Crystal, System, Method, Remark, Result
Sr-Ti co-doped wurtzite AlN with 12.5% Sr and 12.5% Ti on the cation sites, "unstressed single-domain crystal, disorder represented by a single Al36Sr6Ti6N48 quasirandom cell", DFT (PBEsol), not checked against measurements, "piezoelectric modulus e33 1.37 C m⁻²; piezoelectric modulus e31 -0.48 C m⁻²; piezoelectric modulus e15 -0.35 C m⁻²; effective thin-film piezoelectric coefficient e31,f -1.04 C m⁻²"
α-Al2O3(0001) hydroxylated to 15.3 bridge-bonded OH per nm², "ordered monolayer of the aminosilane C8H21NSi (O-H* + R-SiMe2(NMe2) → O-SiMe2R* + HNMe2, R = butyl), 2-molecule cell, 3.41 molecules/nm²", rev-vdW-DF2, this kind of calculation missed its lab check, "SAM thickness (uncoated surface's top atom to molecules' top atom, H atoms excluded) 6.4 Å"